bare Ir(111) slab, surface Ir atom (bonded to H and 9 Ir; level with the adsorbate-free surface's top heavy atom; one of 2 alike) beside reacted SiH4 (split into SiH (on Ir) and 3 × H (on Ir)), 0.98 nm⁻² coverage
functional: RPBE ΔSCF on r2SCAN+rVV10 geometries
remark: its lab check passed, but had no case like this; other products may be lower
binding energy of the Ir 4f7/2 photoemission line (zero at the Fermi level, calibrated using one measured line): 60.36 eV
Ir 4f7/2 binding energy shift relative to the substrate peak: -0.45 eV